| compound | space group | functional | ΔH$_{f}$ [eV/atom] | experiment |
|---|---|---|---|---|
| chalcopyrite lithium indium selenide | - | r²SCAN+rVV10 | -1.0 | - |
| KMnO4 | P-4 | DFT-PBE | -1.5 | KMnO4 (Pnma): formation enthalpy -837.2 kJ/mol, or -1.446 eV/atom (298.15 K) |
| SnHPO4 | P21/c | r²SCAN+rVV10 | -1.9 | - |
| CsAgHfTe$_{3}$ | P2$_{1}$/m | r²SCAN+rVV10 | -0.9 | - |
| RbPbO(BO$_{3}$) | Pnma | DFT-r2SCAN | -1.8 | - |
| LiMgAs | F$\bar{4}$3m | HSEsol | -0.9 | - |
| CaCe$_{2}$Os$_{3}$Si$_{3}$ | P4/nmm | DFT-r2SCAN | -0.6 | - |
| Ta$_{6}$OsSi$_{2}$ | C2/c | DFT-PBE | -0.4 | - |
| MnSb$_{4}$ | P2$_{1}$/c | r²SCAN+rVV10 | 0.0 | - |
| Cs2CoO3 | C2/m | r²SCAN+U | -1.4 | - |
| zinc sulphate (ZnSO$_{4}$) | P$\bar{4}$3n | DFT-r2SCAN | -1.5 | ZnSO4 (Pnma): formation enthalpy -978.55 kJ/mol (298 K) |
| Li$_{5}$Tl$_{3}$Br$_{12}$ | P1 | r²SCAN+rVV10 | -1.2 | - |
| Mg2MnWO6 | R3 | r²SCAN+U | -2.6 | - |
| CsNa$_{2}$Au$_{3}$S$_{3}$ | Pmma | r²SCAN+rVV10 | -0.8 | - |
| RbCdAuSe$_{2}$ | Cmme | r²SCAN+rVV10 | -0.8 | - |
| LaBN$_{2}$ | I4/mcm | DFT-HSE06 | -1.2 | - |
| Rb$_{2}$CrBr$_{4}$ | P2$_{1}$/c | r²SCAN+rVV10 | -1.5 | - |
| CaBe2Ge2-type YIr$_{2}$Si$_{2}$ | - | r²SCAN+rVV10 | -1.1 | - |
| CsKZnTe$_{2}$ | I4mm | DFT-r2SCAN | -0.9 | - |
| CeGdNiCu | Amm2 | DFT-r2SCAN | -0.2 | - |
| KAg$_{2}$VS$_{4}$ | I$\bar{4}$2m | r²SCAN+rVV10 | -0.8 | - |
| GdSeI | Pmmn | r²SCAN+rVV10 | -1.9 | - |
| OsOF$_{3}$ | Cc | DFT-r2SCAN | -1.7 | - |
| lead iron tantalate (Pb$_{2}$FeTaO$_{6}$) | R3m | r²SCAN+U | -2.1 | - |
| LuSbF$_{6}$ | P2$_{1}$/m | DFT-PBE | -3.1 | - |
| Sm$_{2}$RuAl$_{3}$ | R$\bar{3}$m | DFT-PBE | -0.5 | - |
| magnesium selenate (MgSeO$_{4}$) | Cmcm | DFT-HSE06 | -1.5 | MgSeO4 (phase not stated): formation enthalpy -968.51 kJ/mol (298 K) |
| ferric vanadate (FeVO$_{4}$) | I$\bar{4}$ | PBE+U | -2.1 | FeVO4 (P-1): formation enthalpy -277.72 kcal/mol (298 K) |
| LiMnFe2O4 | P1 | r²SCAN+U | -1.8 | - |
| FeTlAs | P-1 | DFT-r2SCAN | -0.1 | - |
| TlFe(CO$_{3}$)$_{2}$ | R$\bar{3}$ | r²SCANh | -1.5 | - |
| C3Se2Cl4 | P21/m | r²SCAN+D4 | 0.0 | - |